{"compound": "LaYNiCu", "space_group": "Amm2", "system": "(010) slab, 5.6 Å film", "method": "LDA", "electronic density of states near the Fermi level (within about 0.2 eV) [states/eV per atom]": 0.961}
{"compound": "Al2C", "space_group": "P63/mmc", "system": "(10-10) slab, 13.5 Å film", "method": "MS-B86bl", "electronic density of states near the Fermi level (within about 0.2 eV) [states/eV per atom]": 0.062}